First-principles data

| Crystal | System | Theory | Remark | Result |
|---|---|---|---|---|
| bare C54 TiSi2(001) surface | reaction MoO2Cl2 → MoOCl2* + O* at a full inhibitor layer of 3-hexyne (bound by hexyne → C6H9* + H*; 2.6 per nm²), 1.57 nm² surface unit cell | optB88-vdW//r2SCAN+rVV10 | not checked against measurements; from a constrained structure, not a true saddle; its electronic state is in doubt; the slab has a lower form | transition-state energy (relative to the separated reactants) -2.03 eV; activation barrier (from the adsorbed state) 0.92 eV; shift of the transition-state energy by the inhibitor (inhibited less uninhibited surface, each at its best site) 2.91 eV |
| amorphous Al2O3 | reaction Al-O + H2O → Al-OH + H-O of one molecule with one Al-O bond, lowest found in a search over such bonds | PBE0-D3(BJ) on r2SCAN+rVV10 geometries | barely checked against measurements; a learned potential made the glass; probably about 0.2 eV too low, to judge by coupled cluster on molecules; the search is unsure in glasses with a metal; includes a lasting rearrangement of the glass | transition-state energy (relative to the free gas and the empty glass) -0.88 eV |
| amorphous SiO2 with 4.1 OH per nm² | reaction O-H* + MoO2Cl2 → O-MoO2Cl* + HCl at a full inhibitor layer of pyridine (bound by pyridine → pyridine*; 2.1 per nm²), less one molecule per cell,, 1.45 nm² cell | ωB97M-V//r2SCAN+rVV10 | not checked against measurements; one patch of a glass that a learned potential made; the slab has a lower form | transition-state energy (relative to the separated reactants) -0.15 eV; activation barrier (from the adsorbed state) 0.95 eV; reaction energy (from the separated reactants to the adsorbed products) -0.37 eV; reaction energy (from the separated reactants to the separated products) -0.06 eV |
| bare ruthenium(0001) | reaction [C5H7O2]* + RuCpEt(CO)2 → [C5H7O2]Ru(C5H5)Et(CO)* + CO (RuCpEt(CO)2 = dicarbonyl(cyclopentadienyl)(ethyl)ruthenium) at a full inhibitor layer of acetylacetone (enol) (bound by Hacac → C5H7O2* + ½ H2; 2.5 per nm²), less one molecule per cell,, 1.57 nm² surface unit cell | optB88-vdW//r2SCAN+rVV10 | not checked against measurements; from a constrained structure, not a true saddle | transition-state energy (relative to the separated reactants) 0.34 eV; activation barrier (from the adsorbed state) 1.33 eV |
| fluorine-functionalized amorphous HfO2 at a coverage of 6.7 F/nm² | reaction aniline → NHPh* + H* (by N-H scission), 1.19 nm² surface unit cell | rev-vdW-DF2//r2SCAN+rVV10 | r2SCAN+rVV10 missed its lab check on barriers; one patch of a glass that a learned potential made; the slab has a lower form | transition-state energy (relative to the separated reactants) -0.10 eV |
| bare tungsten(110) | reaction [CHO2]* + HfCl4 → Cl* + [CHO2]HfCl3* at a full inhibitor layer of HCOOH (bound by HCOOH → CHO2* + ½ H2; 7.4 per nm²), 1.48 nm² surface unit cell | rev-vdW-DF2//r2SCAN+rVV10 | not checked against measurements; from a constrained structure, not a true saddle | transition-state energy (relative to the separated reactants) 0.76 eV; activation barrier (from the adsorbed state) 2.19 eV |
| non-crystalline Si3N4 with 4.3 surface NH2 and 4.3 surface NH per square nanometer | reaction Mo(CO)6 → MoC6O6(NH2)* (in which the surface's Si-N bond parts, with what it took from the surface in brackets) at a full inhibitor layer of benzotriazole (bound by benzotriazole + NH2* → C6H4N3* + NH3; 3.4 per nm²), less one molecule per cell,, 1.16 nm² surface unit cell | r2SCAN+rVV10 | not checked against measurements; from a constrained structure, not a true saddle; its edge-sharing tetrahedra may be unusually reactive; one patch of a glass that a learned potential made; the slab has a lower form | transition-state energy (relative to the separated reactants) 2.97 eV; activation barrier (from the adsorbed state) 3.66 eV; shift of the transition-state energy by the inhibitor (inhibited less uninhibited surface, each at its best site) 1.97 eV |
| bare copper(111) | reaction HfCl4 → HfCl3* + Cl* at a full inhibitor layer of acetylacetone (enol) (bound by Hacac → C5H7O2* + ½ H2; 2.7 per nm²), 1.48 nm² surface unit cell | rev-vdW-DF2//r2SCAN+rVV10 | not checked against measurements; the inhibitors move aside, over an unknown barrier | transition-state energy (relative to the separated reactants) -1.52 eV; activation barrier (from the adsorbed state) 0.21 eV; shift of the transition-state energy by the inhibitor (inhibited less uninhibited surface, each at its best site) -0.88 eV; reaction energy (from the separated reactants to the adsorbed products) -2.27 eV |
| a-Si2N2O with NH2, OH and NH surface densities of 1.7, 3.4 and 3.4 nm⁻² | reaction N-H* + HfCl4 → N-HfCl3* + HCl, 1.18 nm² surface unit cell | optB88-vdW//r2SCAN+rVV10 | r2SCAN+rVV10 missed its lab check on barriers; a lower path may exist; its edge-sharing tetrahedra may be unusually reactive; one patch of a glass that a learned potential made; the slab has a lower form | transition-state energy (relative to the separated reactants) -0.24 eV |
| hydrogenated amorphous silicon carbide (SiC:H) with 42% H (modelled as Si40C44H60) | reaction Si-C + H2 → Si-H + H-C of one molecule with one Si-C bond, at one 1.88 Å bond picked as typical, with the attacked Si bonded to 1 H and 3 C, and the leaving C to 2 H and 2 Si at angles of 108°, 111° and 112° to the bond | rev-vdW-DF2 on r2SCAN+rVV10 geometries | barely checked against measurements; the glass is a bond-switching model; other bonds change too; probably about 0.2 eV too low, to judge by coupled cluster on molecules | transition-state energy (relative to the free gas and the empty glass) 2.75 eV; activation barrier (from the molecule's lowest state beside the bond) 2.51 eV |
| clean (100) surface of TiN | reaction RuO4 → RuO3* + O* at a full inhibitor layer of pivalic acid (bound by tBuCOOH → C5H9O2* + ½ H2; 3.9 per nm²), 1.78 nm² surface unit cell | optB88-vdW//r2SCAN+rVV10 | not checked against measurements; from a constrained structure, not a true saddle; the reference layer relaxed to a lower form; the top may be a constrained point on the way into the layer | transition-state energy (relative to the separated reactants) 0.48 eV; shift of the transition-state energy by the inhibitor (inhibited less uninhibited surface, each at its best site) 6.55 eV |
| a-SiN:H with 20 at.% H (Si44N62H26 model) | reaction Si-H + CH3OH → Si-OCH3 + H2 of one molecule with one Si-H bond, lowest obtained in a survey of bonds of the same type | r2SCAN+rVV10 | barely checked against measurements; the glass is a bond-switching model; probably about 0.2 eV too low, to judge by coupled cluster on molecules | transition-state energy (relative to the free gas and the empty glass) 0.66 eV |